Simulation summary

With r²SCAN+rVV10, we obtain for an N atom (bonded to 2 C and Hf) of intact adsorbed Hf(NMe2)4 on AlN(10-10) with coadsorbed NH2 and H, one on each first-layer Al and N atom, respectively (adsorption density 1.08 nm⁻²) a smallest bond length d(N–C) of 1.44 angstrom, a longest N–C bond of 1.45 angstrom, a N-Hf bond distance of 2.04 angstrom and a height relative to the topmost heavy atom of the surface before adsorption of 4.8 angstrom.
Calculations on La on Al's site next to Zr on Al's site in α-Al2O3 in R-3c (charge -1, spin 1, about C1 symmetry, nucleus: Al with 6 O at 1.83 to 2.03 Å, 3.53 Å from the atom with the most spin) with HSE06 yield a ²⁷Al quadrupolar coupling constant of -7.97 MHz, an EFG asymmetry parameter η of 0.17, an integrated spin magnetization in the atom's Voronoi volume of 0.004 electrons, a PAW-sphere s spin population of the atom of 0.002 electrons, a p contribution to the site's PAW-sphere spin magnetisation of 0.002 electrons and an integrated d spin density inside the atomic PAW sphere of 0.001 electrons.